| Crystal | Space group | Case | Theory | Result |
|---|---|---|---|---|
| Li-Ca-In compound LiCa4In3 | R-3m, no. 166 | - | phonons alone in r2SCAN, at 300 K | electron mean free path λ at 300 K (r2SCAN) 6.0 nm |
| La5N4H | C2/m, no. 12 | - | anisotropic Eliashberg theory in r2SCAN | superconducting transition temperature from anisotropic Eliashberg theory in r2SCAN, including any correction for spin-orbit coupling 1.6 K |
| SrMo3O10 (strontium molybdenum oxide) | P2_1/c, no. 14 | - | r2SCANh | volume 13.2 Å3/atom |
| CaAuBi | P63mc | - | r2SCAN+rVV10 | E_form -0.76 eV/atom |
| In2Ga4O9 | P-3c1 | (0001) surface | r2SCAN | E_surf 1.17 J m⁻² |
| CuV2O6 | P-1 | - | r2SCAN, with a whole hole | full-core-hole (FCH) O 1s photoabsorption cross section at the lowest-energy peak 0.735 Mb; position of the first O K-edge XANES peak (full core hole) 529.62 eV; first inflection point of the O K-edge with a full core hole 529.2 eV; position of the most intense feature in the oxygen K-edge spectrum calculated with a full 1s hole 531.4 eV |
| Mg3Ni4Al2 | P-3m1 | - | r2SCAN, from the Fermi surface | directionally averaged Drude plasma energy 4.54 eV |
| Ti2VO5 (titanium vanadium oxide) | C2/c, no. 15 | (10-1) surface plane | r2SCAN+U | E_surf 1.30 J m⁻² |